ordered Hg0.5Zn0.5S0.625Se0.375 in Cm, No. 8, uniaxially strained by +1% along [100] by DFT (PBEsol) → volume 23 Å³ per atom
Ge2S3Sn in Cm, No. 8 by DFT (PBEsol) (remark: doubtful: it relaxed to a cell whose proportions differ from the given one's by over 8%) → lowest optical phonon at the zone centre (negative if imaginary) 42.51 cm⁻¹
ordered WGe0.5Si0.5O4 in I-4, No. 82 by DFT (PBEsol) → formation energy -1.9 eV per atom
LiNbO3-type magnesium metasilicate by HSEsol → calculated band gap 6.9 eV; vs lab value: MgSiO3 (enstatite, Pbca): band gap = 8.8 eV (300 K, normal-incidence specular reflectance)
Ga2O7Si2 in C2/c, No. 15 by HSE06@PBE → calculated band gap 5.8 eV
La4O9Y2 in C2/m, No. 12 by DFT (PBEsol) → electron effective mass 1.22 electron masses
NbSe3TeW in P3m1, No. 156, under biaxial strain of +1.5% in the (0001) plane by r2SCAN+rVV10 → calculated band gap 0.0 eV
HfO4V in R-3m, No. 166 by HSE03 → calculated band gap 0.0 eV
lithium indate in I4_1/amd, No. 141 by DFT (PBE) → lowest optical phonon at the zone centre (negative if imaginary) 136.2 cm⁻¹
tungsten(IV) telluride, sheet by DFT (r2SCAN) → mean in-plane Young's modulus of the sheet 91.93 N/m
W4S3Se5 in P3m1, P3m1 order with 25% unlike pairs by PBE+D3(BJ) → energy relative to the P3m1 order with 30% unlike pairs 3.297 meV/atom
ordered AlP0.75As0.25 in R3m, No. 160 by hybrid DFT (HSE06) → calculated smallest direct gap 3.042 eV